We ran PBEsol on a sheet of VReS4 (vanadium rhenium sulfide) (+1% equibiaxial in-plane strain) and found that its electron affinity is 4.55 eV.
When a sheet of GeTe (+1% biaxial strain in its plane) is calculated with HSE03, the electron affinity is 3.35 eV.
When a sheet of Ga2SSe (+1% equibiaxial in-plane strain) is calculated with r²SCAN (remark: doubtful), the electron affinity is 3.89 eV.
We ran PBE on a sheet of Re2S3Se3W (remark: doubtful) and found that its electron affinity is 4.21 eV.
When a sheet of BiSbTe3 (+4.5% equibiaxial in-plane strain) is calculated with HSE06 (remark: doubtful), the electron affinity is 4.97 eV.
We ran PBE on a sheet of MnTiCl6 (manganese titanium chloride) and found that its electron affinity is 5.52 eV.
We ran r²SCAN on a sheet of PbO (+2.4% uniaxial strain in its plane, at right angles to a shortest lattice vector, other dimensions held) and found that its electron affinity is 1.80 eV.
When a sheet of ZrSnS4 (zirconium tin sulfide) (-0.5% equibiaxial in-plane strain) is calculated with PBEsol, the electron affinity is 6.43 eV.
When a sheet of CrSBr (+2.4% uniaxial strain in its plane, at right angles to a shortest lattice vector) is calculated with MS2, the electron affinity is 5.15 eV.
We ran PBE on a sheet of Bi5S9Sb (+2% equibiaxial in-plane strain) and found that its electron affinity is 5.51 eV.
We ran HSE06@PBE on a sheet of BiSb3Te6 and found that its electron affinity is 4.03 eV.
We ran r²SCAN on a sheet of BrGe2P (+1.2% equibiaxial in-plane strain) and found that its electron affinity is 4.46 eV.
When a sheet of InS (indium sulfide) (+2.4% equibiaxial in-plane strain) is calculated with optB88-vdW, the electron affinity is 5.21 eV.
When a sheet of HgSeSnTe (+1.5% equibiaxial in-plane strain) is calculated with LDA (remark: doubtful), the electron affinity is 4.59 eV.
When a sheet of Bi2STe2 is calculated with HSE03 (remark: doubtful), the electron affinity is 5.03 eV.
When a sheet of InGaSe2 (indium gallium selenide) is calculated with PBEsol (remark: doubtful), the electron affinity is 4.39 eV.